r²SCAN+rVV10, against HSE06's band edges run on K3BiAs6Se12 in P-3, Ge on As's site finished: ionization energy of the deepest defect level, measured from the nearer band edge = 0.83 eV, depth of the donor charge transition level from the CBM = 1.24 eV, dopant acceptor level above the VBM = 0.83 eV
r²SCAN, against HSE06's band edges run on ZnBeS2 in Pna2_1, lithium at the beryllium position (LiBe) finished: ionization energy of the deepest defect level, measured from the nearer band edge = 0.50 eV, dopant acceptor level above the VBM = 0.50 eV
r²SCAN+rVV10, against HSE06's band edges run on K4SnSe4 in Pnma, As on Se's site finished: ionization energy of the deepest defect level, measured from the nearer band edge = 1.16 eV, depth of the donor charge transition level from the CBM = 2.06 eV, dopant acceptor level above the VBM = 1.51 eV
r²SCAN, against HSE06's band edges run on Rb2U2O7 in P2_1/c, nitrogen at the oxygen position (NO) finished: ionization energy of the deepest defect level, measured from the nearer band edge = 1.65 eV, depth of the donor charge transition level from the CBM = 2.42 eV, dopant acceptor level above the VBM = 1.98 eV
r²SCAN+rVV10, against HSE06's band edges run on Tl2CO3 in C2/m, interstitial hydrogen (H_i) finished: ionization energy of the deepest defect level, measured from the nearer band edge = 0.81 eV, depth of the hydrogen interstitial donor level below the conduction band edge = 0.81 eV, acceptor ionization energy = 2.78 eV
r²SCAN+rVV10, against HSE06's band edges run on PbLu2Se4 in Pnma, interstitial hydrogen (H_i) finished: ionization energy of the deepest defect level, measured from the nearer band edge = 0.96 eV, depth of the hydrogen interstitial donor level below the conduction band edge = 0.96 eV, acceptor ionization energy = 1.39 eV, formation energy of H_i⁺ at the VBM relative to H2 gas = 0.36 eV